Simulation summary

Co3Ir5Ru4 (P3m1, #156), Cu(Ru) defect (site 1 of 4), 25% Cu doping
functional: AM05
DOS within ~0.4 eV of E_F: 1.077 states/eV per atom
spin polarization near the Fermi level: -4.36 %
M_tot per cell: 4.683 μ_B
max. atomic spin moment m_s: 1.420 μ_B

Ag2Pt7 (P-31m, #162), (0001) slab, 6.9 Å thick layer
functional: HSE06
remark: doubtful: it includes the strain energy of another functional's geometry
specific surface energy: 1.39 J m⁻²

Ga4NAs3 (Pm, #6), Bi(As) defect (site 1 of 3), 1 out of 12
functional: r2SCAN
computed HOMO-LUMO energy gap ΔE_HL: 0.000 eV

SiGe (Cm, #8), Al(Si) defect (next to 3 Ge and 1 Si), 1 out of 18
functional: r2SCAN
ΔE_sub: 0.55 eV

Sc4AsS2 (P21/m, #11), Si(As) defect, 1 out of 4
functional: LDA
DOS within ~0.4 eV of E_F: 0.632 states/eV per atom

CdZn2S3 (Cmc21, #36), (110) slab, 11.7 Å thick layer
functional: HSE06@PBE
computed bandgap: 3.18 eV

NbW3Mo2C3 (P3m1), Ti substituting for Nb, 1 in 4
functional: PBEsol
ΔE_sub: -0.64 eV

Ag4CuIn (P4/mmm)
functional: optPBE-vdW
remark: doubtful
DOS within ~0.4 eV of E_F: 0.312 states/eV per atom